We ran rev-vdW-DF2//r²SCAN+rVV10 on the reaction H* + Br* → HBr(g) (recombinative desorption) at the two atoms of one dimer (Si-H and Ge-Br) on Si(001)-(2×1) with all other surface sites capped by H (2.36 nm² simulation cell) (remark: r2SCAN+rVV10 missed its lab check on barriers; the saddle may be that of another motion) and found that its activation energy Ea is 2.25 eV, its energy barrier of the reverse surface reaction, from adsorbed products is 0.02 eV and its max(Ej − Ei) over all states i and later states j of the reaction path, including the desorbed state is 2.41 eV.

We ran RPBE on interstitial F at the coincidence interface of tetragonal WSi2(110) with Ta-terminated WC-type TaN(0001) (one solute atom per 0.71 nm², matched at 4:9 surface cells, rotated by 0.2°, TaN strained by 3.1% and 2.3%) (remark: not checked against measurements; an idealized interface, with no sites tried inside the TaN) and found that its segregation energy at the most stable site, relative to an interstitial site in bulk WSi2 (negative = favourable) is -4.06 eV.

We ran transition-state theory on rev-vdW-DF2//r²SCAN+rVV10 on the reaction Si3H8(g) → Si2H5* + SiH3* (dissociative adsorption) at the two atoms of the upper terrace's last dimer (bare Si and bare Si) on stepped Si(001)-(2×1) with rebonded SB steps, H-terminated except at the reaction site (4.73 nm² simulation cell) (remark: r2SCAN+rVV10 missed its lab check on barriers) and found that its log10 of the rate constant in s⁻¹ from the adsorbed state at 800 °C is 9.7 and its log10 of the rate constant in s⁻¹ from the adsorbed state at 1000 °C is 10.1.

We ran B2GP-PLYP-D3(BJ)//ωB97X-D3(BJ) on the gas-phase dissociative ionization e⁻ + InMeF2 → InF2⁺ + CH3 + 2 e⁻ (remark: not checked against measurements) and found that its thermochemical onset at 0 K is 11.72 eV.

We ran DFT (r2SCAN) on an In atom (bonded to 6 O; 3.33 Å from the defect) at an O vacancy holding one H (charge +1; as H on metal; the missing O was bonded to 1 In and 3 Zn; nearest metals Zn at 1.9 Å, Zn at 2.3 Å, In at 2.6 Å, Zn at 2.9 Å and Ga at 3.2 Å) in amorphous InGaZnO4 (cooled at 270 K/ps) (remark: not checked against measurements; a learned potential made the glass; includes a lasting rearrangement of the glass; without the cell's charged background, about 0.2 eV higher per unit of positive charge; with the core hole its sign may differ) and found that its initial-state In 1s binding energy relative to the average for indium in the defect-free film is -0.23 eV and its change in the atom's initial-state In 1s binding energy on introducing the defect is -0.37 eV.

When a Cl atom (in Cl2Ge; bonded to Ge) of reacted GeCl4 (split into Cl3Ge (on Ni and Si) and Cl (on Si)) on clean NiSi(010) (Pnma setting, b the shortest axis) (adsorbed at an areal density of 0.89/nm²) is calculated with r²SCAN ΔSCF on r²SCAN+rVV10 geometries (remark: not checked against measurements; the thin slab distorts; the surface is metastable, as it has a lower form; other products may be lower), the ΔBE_initial(Cl 2p3/2) vs. Cl bonded to Ge in GeCl4(g), with Φ of the adsorbate-free surface added is -0.52 eV.

We ran DFT (r2SCAN) on a threefold-coordinated Si atom with one dangling bond and three C neighbours, near the interface between SiO2 and 4H-SiC(11-20) (0.8 Å into the 4H-SiC from interface 1, total charge 0, reaction: Si• + H2 → Si-H + H) (remark: one path at one site in one model; the same calculation in HSE06 missed its lab check) and found that its relative energy of the initial state (zero: separated neutral dangling bond and H2 gas molecule) is 0.06 eV, its ETS − E(DB⁰) − E(H2, gas) is 0.73 eV and its reaction energy at infinite separation of reactants and products is 0.77 eV.

When Sc-doped layered hexagonal GaN (16.7% of cation sites, layers held flat) (relaxed lattice parameters and positions (zero stress), one Ga40Sc8N48 SQS, no configurational averaging) is calculated with DFT (PBEsol) (remark: the same calculation in HSE06 missed its lab check), the theoretical bandgap (counting any defect levels) is 1.51 eV.

We ran transition-state theory on ωB97M(2)//PBE0-D3(BJ) on the gas-phase reaction Ni(EtCp)2 + HF → Ni(EtCp)F + EtCpH (remark: not checked against measurements; the saddle lies below the separated products; far from the other functionals; the barrier from the reactants' complex may be much higher) and found that its decadic logarithm of the rate per molecule (s⁻¹) at T = 200 °C with 100 Pa of the co-reactant is -7.6, its decadic logarithm of the rate per molecule (s⁻¹) at T = 300 °C with 100 Pa of the co-reactant is -5.8 and its decadic logarithm of the rate per molecule (s⁻¹) at T = 400 °C with 100 Pa of the co-reactant is -4.5.

We ran B2GP-PLYP-D3(BJ)//ωB97X-D3(BJ) on the gas-phase ion-pair formation e⁻ + InMe(OMe)2 → In(OMe)2⁻ + CH3⁺ + e⁻ (remark: not checked against measurements) and found that its thermochemical onset at 0 K is 9.75 eV.

We ran HSE06 on r²SCAN geometries on a Zn atom (bonded to 4 O; 3.98 Å from the defect) at an O vacancy holding two H (charge +2; as one H on metal and a hydroxyl; the missing O was bonded to 3 In and 1 Ga; nearest metals Ga at 1.8 Å, In at 2.3 Å, In at 2.5 Å, In at 2.5 Å and Ga at 3.6 Å) in In-Ga-Zn oxide (amorphous, 2:1:2 metal atomic ratio) (remark: such values missed their lab check; a learned potential made the glass) and found that its zinc-67 quadrupolar coupling C_Q is 23.1 MHz.

When the reaction (Cp)* → CHCHCHCHCH* on Ru(10-11) is calculated with rev-vdW-DF2 (remark: not checked against measurements), the ΔE of reaction with adsorbates at infinite separation is -0.06 eV.